PBEsol predicts that FeMnSSe (R3m) (+1.2% (10-10) biaxial strain) (remark: doubtful) has a N(E) within ~0.2 eV of EF of 0.481 states/eV per atom and a DOS spin polarization near EF of 50.74 %.

r2SCAN predicts that TaNb2C3 (Cm) (keeping the TaNb2N3 lattice) has a N(E) within ~0.2 eV of EF of 0.705 states/eV per atom.

LDA gives LuIn2Bi2As (P-6m2) (at a pressure of 1 GPa) a N(E) within ~0.2 eV of EF of 0.066 states/eV per atom.

PBEsol gives NaGaSeTe (R3m) (keeping the InGaSeTe lattice) a N(E) within ~0.2 eV of EF of 0.714 states/eV per atom and an average band velocity magnitude at EF of 2.448 10⁵ m/s.

PBEsol gives CrTe (Fm-3m) a N(E) within ~0.2 eV of EF of 0.453 states/eV per atom, an average band velocity magnitude at EF of 6.861 10⁵ m/s, a DOS spin polarization near EF of 75.03 % and a largest local magnetic moment (spin contribution) of 3.656 Bohr magnetons. Experimentally, CrTe (NiAs type, P63/mmc) has an ordered moment of 2.45 μB (for Cr).

PBE predicts that TiWN (P31m) (under biaxial strain of +2.4% in the (0001) plane, other dimensions fixed) has a N(E) within ~0.2 eV of EF of 0.458 states/eV per atom, a strain energy Es of 25.61 meV atom⁻¹ and an average in-plane stress (σxx + σyy)/2 (tensile > 0) of 13.54 GPa.

PW91 predicts that CaZrPd4P4 (C2/m) (-1% (100) biaxial strain) has a N(E) within ~0.2 eV of EF of 0.347 states/eV per atom.

PBE predicts that Ni3N (P6322) (+2% biaxial strain in the (0001) plane, other dimensions held) has a N(E) within ~0.2 eV of EF of 0.633 states/eV per atom, a strain energy Es of 9.783 meV atom⁻¹ and an average in-plane stress (σxx + σyy)/2 (tensile > 0) of 7.656 GPa.

LAK predicts that γ′-Fe4C (Pm-3m) has a N(E) within ~0.2 eV of EF of 0.610 states/eV per atom, a DOS spin polarization near EF of -64.04 % and a largest local magnetic moment (spin contribution) of 3.135 Bohr magnetons.

SCAN gives C15 LuFe2 (Fd-3m) (without spin polarization) a N(E) within ~0.2 eV of EF of 1.597 states/eV per atom.

MS2 predicts that A15 V3Si (remark: doubtful: the average over energy may be far from the value at the Fermi level itself, and can even change the other way) has a N(E) within ~0.2 eV of EF of 1.486 states/eV per atom.

vdW-DF predicts that Li2Zn2InSb (R3m) has a N(E) within ~0.2 eV of EF of 0.282 states/eV per atom.